DD-PBE0 on HSE06 geometries predicts that Hf-site Al complexed with Hf-site Ta in monoclinic HfO2 (space group P2_1/c) (charge +1, spin 1/2, about C1 symmetry, nucleus: O with 3 Hf at 2.03 to 2.16 Å, 2.94 Å from the atom with the most spin) (remark: a lower, rearranged state exists) has an isotropic ¹⁷O hyperfine coupling a of -3.36 MHz, an axial ¹⁷O hyperfine coupling b (A∥ = a + 2b) of -4.21 MHz, a quadrupole coupling eQVzz/h of ¹⁷O of -0.96 MHz and a net spin on the atom (in its Voronoi cell) of 0.023 electrons.

DD-PBE0 on HSE06 geometries gives Al-site Ge complexed with Al-site La in α-Al2O3 (space group R-3c) (charge 0, spin 1/2, about C1 symmetry, nucleus: O with 3 Al at 1.87 to 2.00 Å and 1 Ge at 2.15 Å, 2.15 Å from the atom with the most spin) (remark: this charge is never the stable one) an isotropic ¹⁷O hyperfine coupling a of -46.8 MHz, an axial ¹⁷O hyperfine coupling b (A∥ = a + 2b) of -9.04 MHz, a quadrupole coupling eQVzz/h of ¹⁷O of 2.30 MHz and a net spin on the atom (in its Voronoi cell) of 0.054 electrons.

r²SCAN on HSE06 geometries predicts that Zr-site Fe in m-ZrO2 (charge -2, spin 2, about C1 symmetry, nucleus: O with 2 Zr at 1.96 to 2.07 Å and 1 Fe at 2.09 Å, 2.09 Å from the atom with the most spin) (remark: in a test radical the isotropic part was over 25% off the all-electron value) has an isotropic ¹⁷O hyperfine coupling a of -11.9 MHz and an axial ¹⁷O hyperfine coupling b (A∥ = a + 2b) of -1.89 MHz.